1. Y4MgS7 (space group Cm): r2SCAN net moment 0.00 μB per atom
2. trigonal cesium nonachlorodibismuthate: PBE net moment 0.00 μB per atom
3. BaAu4Ga4 (space group I422): r2SCAN net moment 0.00 μB per atom
4. BeUN2 (space group I-42d): PBE net moment 0.50 μB per atom
5. CaCrAs (space group Pnma): r2SCAN net moment 0.00 μB per atom
6. FeB2 (iron diboride) (space group P6/mmm): r2SCAN net moment 1.10 μB per atom
7. Na2AgTl (space group Cmcm): r2SCAN net moment 0.00 μB per atom
8. CdHfO3 (cadmium hafnate) (space group R3c): r2SCAN net moment 0.00 μB per atom
9. SBr2 (space group R-3): r2SCAN+D4 net moment 0.00 μB per atom
10. Tl2Hf3Se4Br6 (space group P-3): r2SCAN+rVV10 net moment 0.00 μB per atom
11. Cs2TlAlH6 (space group Fm-3m): PBE0 net moment 0.00 μB per atom
12. LiNiGe (space group F-43m): r2SCAN net moment 0.00 μB per atom
13. GdFe4Ni2Ga6 (space group Immm): r2SCAN net moment 0.00 μB per atom
14. LiLuSiO4 (space group Pnma): HSE06 net moment 0.00 μB per atom
15. TaWCN (space group Pmm2): r2SCAN net moment 0.00 μB per atom
16. KSnAs (space group Pnma): r2SCAN+rVV10 net moment 0.00 μB per atom
17. Rb2AgCuCl6 (space group Fm-3m): r2SCAN+rVV10 net moment 0.00 μB per atom
18. La2GaGe2 (space group P4/mbm): r2SCAN net moment 0.00 μB per atom
19. BaSi2O4S (space group F-43m): HSE06 net moment 0.00 μB per atom
20. Ca2BN2(N3) (space group C2/m): r2SCAN net moment 0.00 μB per atom
21. Hf2NiPt (space group Pmma): r2SCAN net moment 0.00 μB per atom
22. NaSc2InS4 (space group P2/m): r2SCAN+rVV10 net moment 0.00 μB per atom
23. Na2HgSnS4 (space group Pc): r2SCAN net moment 0.00 μB per atom
24. BaZn2BiAs (space group Pnma): r2SCAN+D3 net moment 0.00 μB per atom
25. Na3Gd2Ir2O8 (space group P2): r2SCAN net moment 0.07 μB per atom
26. Ni2TlAs2 (space group I4/mmm): r2SCAN+rVV10 net moment 0.00 μB per atom
27. Te (tellurium) (space group I4_1/amd): PBE net moment 0.00 μB per atom
28. Zn7In11Ge7P25 (space group P1): r2SCAN net moment 0.00 μB per atom
29. Li4RhH5 (space group I4/mmm): r2SCAN net moment 0.00 μB per atom
30. NaCr3O6 (space group C2/c): PBE net moment 0.00 μB per atom
31. CoSnO3 (cobalt metastannate) (space group R3c): r2SCAN+U net moment 0.00 μB per atom
32. NaAgI2 (space group I-42d): r2SCAN+rVV10 net moment 0.00 μB per atom